DFT results

Experiment gives AlN (hexagonal, P63mc) a formation enthalpy of -318 kJ/mol (298 K). Calculations on layered hexagonal AlN in P63/mmc with GGA-PBE yield an E_f of -1.2 eV atom⁻¹.
Calculations on the (11-20) surface plane of hexagonal HfSe in P-6m2, no. 187 (8.7 Å film) with GGA-PBEsol yield a surface energy σ of 1.7 J m⁻².